DFT results

parallel bilayer BN on the sliding pathway with initial state Ab Bc and final state Ab Ca, vertical pressure P_z = 0.5 GPa, site labels in bottom-up order, uppercase anions by rev-vdW-DF2 (remark: not checked against measurements; this method probably binds layers somewhat too strongly) => sliding energy barrier 4.83 meV per unit cell, energy barrier per unit area for interlayer sliding 0.886 meV/Å^2
HCl on Si-terminated NiSi₂(111) with 7.8 H atoms per nm² preadsorbed, 1.15 nm² surface supercell by rev-vdW-DF2 => Bader charge on the adsorbate (net) -0.03 e, ΔΦ_ads 0.32 eV, harmonic ν_max of the adsorbate 2700 cm⁻¹
baddeleyite (zirconium oxide), Ga_Zr-Ge_Zr, charge 0, spin 1/2, about C1 symmetry, nucleus: Zr with 7 O at 2.02 to 2.37 Å, 2.37 Å from the atom with the most spin by r²SCAN on HSE06 geometries (remark: a lower, rearranged state exists) => Voronoi atomic spin population ρ 0.001 electrons
SiHI₂ on Co/Si-terminated CoSi(100) in the presence of preadsorbed CO (3.4 × 10¹⁴ cm⁻²), 1.17 nm² surface supercell by optB88-vdW//rev-vdW-DF2 (remark: the same calculation in rev-vdW-DF2 missed its lab check on clean surfaces) => formation energy taking HI(g), SiH₄(g) and H₂(g) as reference states -3.46 eV, coverage-induced change in adsorption energy from the clean surface (positive if weaker) 0.21 eV
alpha-aluminium oxide, Ge_Al-V_O, spin-polarized, total moment 0 μB at charge state +3 and 1 μB at charge state +2, not the lowest-energy structure but a metastable one at charge state +3 by DFT (r2SCAN) (remark: one charge is never the lowest (negative U); the pair isn't bound at some charges; such barriers missed their lab check, and real ones can be far lower) => classical hole trapping barrier from configuration-coordinate potential energy curves, defect charge +2 before capture 0.01 eV, activation barrier for capture of a hole at charge +2, Marcus model 0.01 eV
adsorbate-free GaN(101̄0), band of the torsion of CH3 bonded to N (one mode per cell) at the reacting site after the step Hf(NMe2)4 → Hf(NMe2)3* + NMe2*, 1.0 nm² supercell by r²SCAN+rVV10 (remark: the product may have lower forms) => ν̃_harm 384 cm⁻¹
Ge–Si bond cleavage in Ge(OH)F₂-SiH₃ (a cluster model of SiGe) by OH⁻ in aqueous solution, 3 additional explicit H₂O, etchant at 1 mol L⁻¹, associative reaction path by LC-ωPBE-D3(BJ)/SMD//B3LYP-D4 (remark: this method missed its lab check) => Gibbs free energy of the reactant complex relative to the separated reactants at 25 °C -3.7 kJ mol⁻¹, Gibbs free energy of the first transition state (Ge-O bond formation and H transfer) relative to the separated reactants at 25 °C 16.7 kJ mol⁻¹, ΔG_IM relative to the sum of the isolated reactants (adduct intermediate, T = 25 °C) -48.6 kJ mol⁻¹, Gibbs free energy ΔG at 25 °C of the second transition state, in which the Ge–Si bond breaks and H is transferred, referenced to infinitely separated reactants 110.4 kJ mol⁻¹, Gibbs free energy of the product complex relative to the separated reactants at 25 °C -77.1 kJ mol⁻¹
α-cristobalite SiO2(101) with 4.9 single silanols per nm², band of the bend of OH bonded to Zn (one mode per cell) at the reacting site before the step Zn-O-H* + Hf(NMe2)4 → Zn-O-Hf(NMe2)3* + HNMe2 (earlier: ZnMe2 binds at O-H and loses Me as CH4, then H2O replaces the grafted group's Me with OH, releasing CH4), 1.6 nm² cell by DFT (PBEsol) (remark: not checked against measurements; rough, from few k-points) => absolute IR intensity A per cell (E ∥ surface, both directions summed) 50 km/mol